We ran hybrid DFT (HSE06) on indium substituting for hafnium paired with lanthanum substituting for hafnium in monoclinic HfO$_2$ and found that its binding energy (positive if they attract) (Fermi level at mid-gap) is -0.09 eV and its binding energy (positive if they attract) (Fermi level at the conduction band's bottom) is -0.09 eV.
We ran r²SCAN with HSE06 band edges on interstitial sulfur in Zn$_2$SeS [P3m1, No. 156] and found that its transition level above valence band (+1/0) is 0.30 eV, its transition level below conduction band (+1/0) is 2.36 eV, its transition level above valence band (0/-2) is 2.34 eV and its transition level below conduction band (0/-2) is 0.31 eV.
We ran hybrid DFT (HSE06) on fluorine substituting for oxygen in CaSrO$_2$ [I4$_1$/amd, No. 141] (remark: further charges may be stable) and found that its transition level above valence band (+1/0) is 5.00 eV and its transition level below conduction band (+1/0) is 0.02 eV.
We ran DFT (r2SCAN) on the (0001) surface of Sr3(BO3)2 [R-3c] (ending in BO3 over 3 Sr, from the bulk band edges) and found that its electron affinity is -0.1 eV.